Calculated properties

r²SCAN+rVV10 run on SnSeS in R-3m, temperature: 300 finished: r2SCAN Boltzmann-transport lattice thermal conductivity κl along the best-conducting direction at 300 K = 11.42 W/(m K), average lattice thermal conductivity κL at 300 K without isotope scattering (Boltzmann transport equation, r2SCAN) = 8.02 W/(m K), r2SCAN BTE 4ph share of heat-carrying phonon scattering at T = 300 K = 5 %, thermal-conductivity-weighted median phonon mean free path at 300 K from r2SCAN BTE calculations = 39.6 nm
r²SCAN run on CsCo2NbS6 in C2, temperature: 300 finished: r2SCAN Boltzmann-transport lattice thermal conductivity κl along the best-conducting direction at 300 K = 1.38 W/(m K), average lattice thermal conductivity κL at 300 K without isotope scattering (Boltzmann transport equation, r2SCAN) = 1.04 W/(m K), r2SCAN BTE 4ph share of heat-carrying phonon scattering at T = 300 K = 11 %, thermal-conductivity-weighted median phonon mean free path at 300 K from r2SCAN BTE calculations = 6.0 nm
r²SCAN run on chalcopyrite ZnSiAs2 in I-42d, temperature: 300 finished: r2SCAN Boltzmann-transport lattice thermal conductivity κl along the best-conducting direction at 300 K = 22.70 W/(m K), average lattice thermal conductivity κL at 300 K without isotope scattering (Boltzmann transport equation, r2SCAN) = 22.97 W/(m K), r2SCAN BTE 4ph share of heat-carrying phonon scattering at T = 300 K = 9 %, thermal-conductivity-weighted median phonon mean free path at 300 K from r2SCAN BTE calculations = 256.8 nm, κL along a at 300 K (BTE, r2SCAN) = 22.70 W/(m K), r2SCAN lattice thermal conductivity κL in the b direction at 300 K from the phonon Boltzmann equation = 22.70 W/(m K); vs experiment: thermal conductivity 14 W/(m K) (298 K)
r²SCAN run on NaSr2ReO6 in P2_1/c, temperature: 300 finished: r2SCAN Boltzmann-transport lattice thermal conductivity κl along the best-conducting direction at 300 K = 2.44 W/(m K), average lattice thermal conductivity κL at 300 K without isotope scattering (Boltzmann transport equation, r2SCAN) = 2.11 W/(m K), r2SCAN average phonon linewidth-to-frequency ratio at 300 K = 3.5 %, relative coherence contribution to the lattice thermal conductivity at 300 K (r2SCAN) = 15 %, r2SCAN BTE 4ph share of heat-carrying phonon scattering at T = 300 K = 11 %, thermal-conductivity-weighted median phonon mean free path at 300 K from r2SCAN BTE calculations = 22.3 nm
r²SCAN run on FrUTaO6 in P2_1, temperature: 300 finished: r2SCAN Boltzmann-transport lattice thermal conductivity κl along the best-conducting direction at 300 K = 1.48 W/(m K), average lattice thermal conductivity κL at 300 K without isotope scattering (Boltzmann transport equation, r2SCAN) = 1.44 W/(m K), r2SCAN BTE 4ph share of heat-carrying phonon scattering at T = 300 K = 11 %, thermal-conductivity-weighted median phonon mean free path at 300 K from r2SCAN BTE calculations = 4.5 nm, κL along a at 300 K (BTE, r2SCAN) = 1.44 W/(m K), r2SCAN lattice thermal conductivity κL in the b direction at 300 K from the phonon Boltzmann equation = 1.48 W/(m K)
r²SCAN run on orthorhombic perovskite yttrium orthocobaltite, temperature: 300 finished: r2SCAN Boltzmann-transport lattice thermal conductivity κl along the best-conducting direction at 300 K = 10.38 W/(m K), average lattice thermal conductivity κL at 300 K without isotope scattering (Boltzmann transport equation, r2SCAN) = 10.36 W/(m K), r2SCAN BTE 4ph share of heat-carrying phonon scattering at T = 300 K = 4 %, thermal-conductivity-weighted median phonon mean free path at 300 K from r2SCAN BTE calculations = 53.7 nm
r²SCAN run on IrPS in Pmn21, temperature: 300 finished: r2SCAN Boltzmann-transport lattice thermal conductivity κl along the best-conducting direction at 300 K = 71.14 W/(m K), lattice thermal conductivity along the least conductive direction at 300 K (BTE, r2SCAN) = 42.10 W/(m K), highest-to-lowest directional ratio of lattice thermal conductivity κl at 300 K obtained by solving the BTE with r2SCAN force constants = 1.69, average lattice thermal conductivity κL at 300 K without isotope scattering (Boltzmann transport equation, r2SCAN) = 53.74 W/(m K), average phonon linewidth-to-frequency ratio at 300 K from the Boltzmann transport equation with r2SCAN = 0.3 %, proportion of κL due to wave-like phonon tunnelling at 300 K (Boltzmann equation, r2SCAN) = 0.0 %
r²SCAN run on scheelite-type CaZnF4, temperature: 300 finished: r2SCAN Boltzmann-transport lattice thermal conductivity κl along the best-conducting direction at 300 K = 2.46 W/(m K), average lattice thermal conductivity κL at 300 K without isotope scattering (Boltzmann transport equation, r2SCAN) = 2.23 W/(m K), r2SCAN BTE 4ph share of heat-carrying phonon scattering at T = 300 K = 19 %, thermal-conductivity-weighted median phonon mean free path at 300 K from r2SCAN BTE calculations = 4.3 nm
r²SCAN run on SnO2 (stannic oxide) in C2/m, temperature: 300 finished: r2SCAN Boltzmann-transport lattice thermal conductivity κl along the best-conducting direction at 300 K = 48.07 W/(m K), κ_lat along the lowest-conductivity axis (T = 300 K, r²SCAN) = 15.38 W/(m K), lattice thermal conductivity anisotropy κ_max/κ_min at 300 K (r2SCAN) = 3.1, average lattice thermal conductivity κL at 300 K without isotope scattering (Boltzmann transport equation, r2SCAN) = 29.11 W/(m K), r2SCAN average phonon linewidth-to-frequency ratio at 300 K = 0.8 %, proportion of κL due to wave-like phonon tunnelling at 300 K (Boltzmann equation, r2SCAN) = 1 %
r²SCAN run on Ba2SrTeO6 in C2/m, temperature: 300 finished: r2SCAN Boltzmann-transport lattice thermal conductivity κl along the best-conducting direction at 300 K = 1.03 W/(m K), average lattice thermal conductivity κL at 300 K without isotope scattering (Boltzmann transport equation, r2SCAN) = 1.01 W/(m K), r2SCAN BTE 4ph share of heat-carrying phonon scattering at T = 300 K = 29 %, thermal-conductivity-weighted median phonon mean free path at 300 K from r2SCAN BTE calculations = 1.7 nm
r²SCAN run on RbNa2CuO2 in Pnnm, temperature: 300 finished: r2SCAN Boltzmann-transport lattice thermal conductivity κl along the best-conducting direction at 300 K = 1.69 W/(m K), lattice thermal conductivity along the least conductive direction at 300 K (BTE, r2SCAN) = 1.58 W/(m K), highest-to-lowest directional ratio of lattice thermal conductivity κl at 300 K obtained by solving the BTE with r2SCAN force constants = 1.07, average lattice thermal conductivity κL at 300 K without isotope scattering (Boltzmann transport equation, r2SCAN) = 1.63 W/(m K), r2SCAN average phonon linewidth-to-frequency ratio at 300 K = 4.8 %, relative coherence contribution to the lattice thermal conductivity at 300 K (r2SCAN) = 15 %
r²SCAN run on monoclinic nickel diphosphide in C2/c, temperature: 300 finished: r2SCAN Boltzmann-transport lattice thermal conductivity κl along the best-conducting direction at 300 K = 57.76 W/(m K), lattice thermal conductivity along the least conductive direction at 300 K (BTE, r2SCAN) = 26.50 W/(m K), highest-to-lowest directional ratio of lattice thermal conductivity κl at 300 K obtained by solving the BTE with r2SCAN force constants = 2.18, average lattice thermal conductivity κL at 300 K without isotope scattering (Boltzmann transport equation, r2SCAN) = 47.30 W/(m K), average phonon linewidth-to-frequency ratio at 300 K from the Boltzmann transport equation with r2SCAN = 0.3 %, proportion of κL due to wave-like phonon tunnelling at 300 K (Boltzmann equation, r2SCAN) = 0.0 %